We ran PBE+D3(BJ) on ordered Sn0.75Ge0.25S0.5Se1.5 (space group P-3m1, trigonal) (remark: doubtful: the gap is so narrow that the bands may be crossed or inverted) and found that its calculated bandgap energy is 0.09 eV.
When MgZn3S2Te2 (space group P3m1) is calculated with PBE+D3(BJ), the harmonic mean of the directional hole effective masses is 0.274 m₀, the shear modulus (VRH average) is 19.49 GPa, the Young's modulus (Voigt–Reuss–Hill average) is 52.21 GPa, the C11 is 82.84 GPa and the C12 is 45.15 GPa.
When ordered Mg0.25Cd0.25Zn0.5O (space group Amm2, orthorhombic) (ε_[010] = -0.75%, uniaxial) is calculated with DFT-PBE, the volume per atom is 14.0 Å^3/atom.
When AlBN2 (space group Pmmn, orthorhombic) is calculated with DFT (LDA), the electron effective mass is 0.57 m₀.
We ran LAK on LaLuO6Sc2 (space group P-3m1, trigonal) (+1% (0001) biaxial strain) and found that its calculated minimum direct band gap is 3.584 eV.
We ran DFT-r2SCAN on a sheet of SnMoTe4 (remark: doubtful) and found that its work function is 4.55 eV.
We ran DFT-PBEsol on CuAu3 (space group Pm-3m) and found that its longitudinal sound velocity vl (polycrystalline) is 3.587 km s⁻¹, its transverse wave speed cT in a polycrystalline solid is 1.452 km s⁻¹ and its Debye temperature derived from elastic moduli is 194.5 K.
When Cr2F5 (space group C2/c, monoclinic) (ε_[010] = -2.25%, uniaxial) is calculated with rSCAN, the magnetic moment is 1.00 μ_B/atom.
We ran PET-OMAD-S (machine-learned potential) on ordered Ta0.5Nb0.5P (space group Pc, monoclinic) and found that its E_f is -1.07 eV/atom.
We ran DFT-PBE on SiSn2 (space group Imm2, orthorhombic) and found that its E_f is 0.12 eV/atom.
When cubic Laves phase Co2Sc is calculated with DFT-PBEsol, the DOS within ~0.2 eV of EF is 1.210 states/eV per atom, the spin polarisation of the electronic states near the Fermi level is -48.77 % and the largest local magnetic moment (spin contribution) is 1.087 Bohr magnetons.
When MnPV (space group P4/nmm, tetragonal) (+1% (110) biaxial strain) is calculated with DFT-PBEsol, the DOS within ~0.2 eV of EF is 0.802 states/eV per atom, the spin polarisation of the electronic states near the Fermi level is -26.33 % and the largest local magnetic moment (spin contribution) is 1.520 Bohr magnetons.
When O6Pb2SnTi (space group P2_1/c, monoclinic) is calculated with DFT (LDA) (remark: doubtful: it includes the strain energy of another functional's geometry), the E_f is -2.05 eV/atom.
We ran PBE+D3(BJ) on Mo3ReS8 (space group P-6m2, hexagonal) and found that its volume per atom is 17.1 Å^3/atom.
When CsNbO3 (space group Amm2, orthorhombic) is calculated with GW (G0W0 from PBE), the calculated bandgap energy is 5.83 eV.
We ran PW91 on Ag5CuSn2 (space group Pmm2, orthorhombic) (ε_[010] = +1%, uniaxial) and found that its volume per atom is 18.9 Å^3/atom.
We ran DFT-PBEsol on NiPt (space group P-6m2, hexagonal) and found that its volume per atom is 13.0 Å^3/atom.
When O4ScTa (space group Cmc2_1, orthorhombic) is calculated with DFT-r2SCAN (remark: doubtful: the result may have an error that comes from the set-up or the analysis), the ⟨d⟩ from the Sc site to its 9 NNs is 2.495 Å.
We ran DFT-PBEsol on BiS2Tl (space group R-3m, rhombohedral) (-3.6% strain along [11-20], no Poisson relaxation) and found that its E(ε) − E(0) is 9.996 meV atom⁻¹ and its uniaxial tensile stress (negative in compression) is -3.439 GPa.
When ordered Ga0.5Al0.5As (space group P3m1, trigonal) (+1.5% (0001) biaxial strain) is calculated with DFT-PBEsol, the relative change in the (0001) interplanar spacing is -0.654 %.
When A15 Mo3Si (space group Pm-3n) is calculated with DFT-PBE (remark: doubtful), the DOS within ~0.2 eV of EF is 0.507 states/eV per atom.
When As4Ga3AlN8 (space group P-4) is calculated with PET-MAD-S 1.6 (machine-learned potential), the E_f is 0.05 eV/atom.
We ran DFT (LDA) on YGaN2 (space group P-4m2) (on the lattice of InGaN2) and found that its calculated bandgap energy is 0.58 eV.
We ran DFT-PBE on MgZnO2 (space group R-3m) (remark: without LO-TO splitting) and found that its ω_max(Γ) is 527 1/cm.